Calculated properties

Formula  Symmetry  Theory  Result
In2Ba6P  P21/c, #14  r2SCAN  states at the Fermi level 0.34 per eV per atom
Cm(NO3)(OH)2  P21, #4  r²SCAN+rVV10  sizes of spin moments (with spin-orbit coupling, Cm) 6.30 μB
IrMo4Nb5  P4/mmm, #123  r2SCAN  resistivity times mean free path along worst axis 17.6 ×10⁻¹⁶ Ω m²
BiPd4Ba2Sb3  P-4m2, #115  r²SCAN+rVV10  states at Fermi level with spin-orbit coupling 0.47 per eV per atom